Computed values

Ti–Ta pair (neutral atoms, isolated), lowest state found, referenced to the free atoms | scalar-relativistic PBE0 (remark: not checked against measurements; lacks spin-orbit coupling, which matters here) | energy relative to the separated atoms at R = 1 Å 127.5 eV | energy relative to the separated atoms at R = 1.1 Å 77.44 eV | energy relative to the separated atoms at R = 1.2 Å 46.26 eV | energy relative to the separated atoms at R = 1.3 Å 26.75 eV | energy relative to the separated atoms at R = 1.4 Å 14.64 eV | energy relative to the separated atoms at R = 1.5 Å 7.216 eV
product complex of the gas-phase protolysis CoCp2 + CH3OH → Co(CH3O)Cp + CpH, multiplicity: doublet | ωB97M-V//ωB97X-D3(BJ) (remark: not checked against measurements) | ΔH(298 K) relative to separated reactants 53.4 kJ mol⁻¹
interstitial B at the Σ5 (210)[001] symmetric tilt grain boundary in CsCl-type RuAl, one solute atom per 1.19 nm² | r²SCAN (remark: not checked against measurements; the host has moments that may be an artifact) | Rice-Wang change in cleavage work per impurity atom (negative when embrittling), impurity at its minimum-energy site on either cleaved surface -0.20 eV | solute-induced change in work of separation, with the solute at its most stable site on either fracture surface -0.03 J m-2 | E(solute at its most stable site on either fracture surface) − E(solute on an interstitial site in bulk RuAl) -1.40 eV
C2H6 adsorbed on Si-terminated ZrSi2(021) (axes c < a < b) | rev-vdW-DF2 | intra-adsorbate C–H bond length 1.10 Å | C–C bond length in the adsorbate 1.52 Å
interstitial-site F at the 70° asymmetric boundary joining (10 -6 -4 1) and (8 -6 -2 -9) grain surfaces in Ru (hcp), MLFF-screened site, rank 11 out of 79 counting from the most stable, areal solute concentration 0.99 atoms/nm² | r²SCAN (remark: not checked against measurements) | segregation energy, E_seg = E(segregated) − E(most stable site in bulk Ru) -2.21 eV
Mo(110) with half a monolayer of O adsorbed at three-fold hollows in a (2×1) pattern, Zr atom (bonded to 3 N and 5 C, and to 2 O of the surface) of intact adsorbed ZrCp(NMe2)3, areal coverage of 0.89 per square nanometer | r2SCAN+rVV10 (remark: at best metastable, as a reacted form is lower) | Zr-N bond length (min) 2.30 Å | maximum bond distance r_max(Zr–N) 2.40 Å | Zr-C bond length (min) 2.60 Å | maximum bond distance r_max(Zr–C) 2.63 Å | smallest r(Zr–O) to a substrate atom 2.16 Å | maximum Zr–O bond distance to the substrate 2.20 Å
RuCp2 adsorbed on bare α-quartz SiO2(0001), closed by siloxane bridges, coverage 0.70 × 10¹⁴ cm⁻², molecular state | r2SCAN+rVV10 | adsorbate charge state from Bader charge analysis (net charge, electron gain negative) 0.01 e | adsorption-induced change in vacuum level, ΔE_vac -0.03 eV
4H-SiC in P63mc, interstitial Ni, net spin 2 μB at charge +2 and 1 μB at charge +1, in a metastable form at charge +1 | DD-r2SCAN (remark: such barriers missed their lab check, and real ones can be far lower) | classical activation energy for hole capture at charge +1, from the CC diagram 0.01 eV | Marcus barrier height for hole trapping at the defect with charge +1 0.02 eV